Simulation summary

| Crystal | Space group | System | Functional | Remark | Result |
|---|---|---|---|---|---|
| NiAl₆(112̄0) surface | R3̄, rhombohedral | film thickness 11.0 Å | r2SCAN+rVV10 | - | WF 4.10 eV |
| B₄C | Cm, monoclinic | Ge substituting for C (site 1 of 3), 1-in-12 replacement | GAM | doubtful: it includes the strain energy of another functional's geometry | substitution energy 2.19 eV |
| CuCrGeS4 | C2/m | neutral Ge vacancy, 28-atom cell | PBEsol+DMFT | - | highest long-lived on-site d-electron moment in the paramagnetic (PM) phase 2.768 Bohr magnetons; instantaneous d-shell moment (maximum over sites) 3.086 Bohr magnetons |
| YScCu(110) surface | I4mm, tetragonal | film thickness 7.0 Å | DFT (r2SCAN) | - | average DOS within approximately ±0.2 eV of the Fermi level 1.429 states/eV per atom |
| VMo₇ | P4/mmm, tetragonal | Cr substituting for Mo (site 2 of 4), 1-in-28 replacement | DFT-PBEsol | - | unit cell dimension a 4.383 Å; c lattice constant 6.199 Å; ⟨d⟩ from the doped site to its 8 NNs 2.647 Å; change in average atomic volume -0.820 % |
| Pt₅GaP | P4/mmm, tetragonal | neutral Ga vacancy, 28-atom supercell | DFT (r2SCAN) | - | average DOS within approximately ±0.4 eV of the Fermi level 0.397 states/eV per atom |
| Hf2GaN | R3m | (11-20) surface, 4.8 Å film | hybrid DFT (HSE06) | - | calculated band gap 0.00 eV |
| Ca₄CuGa | I422, tetragonal | neutral O interstitial, supercell size: 24 atoms, reference: pure elements | hybrid DFT (HSE06) | doubtful: it includes the strain energy of another functional's geometry | E_f -5.04 eV |